Simulation summary

Crystal  Space group  Case  Functional  Remark  Surface energy σ [J m-2]
tetragonal Co2SrAs2  #139  (101) surface plane, 7.4 Å thick layer  PET-OMat-S (machine-learned potential)  -  0.81
orthorhombic Mo2WSi6  #21  (001) surface plane, 19.7 Å thick layer  DFT-r2SCAN  doubtful: it includes the strain energy of another functional's geometry  2.05
tetragonal Cu2LaSi2  #139  (100) surface plane, 6.2 Å thick layer  DFT-PBE  doubtful: it includes the strain energy of another functional's geometry  1.57
orthorhombic Sn2Si3CGe4  #44  (010) surface plane, 6.0 Å thick layer  DFT-r2SCAN  doubtful: it includes the strain energy of another functional's geometry  1.10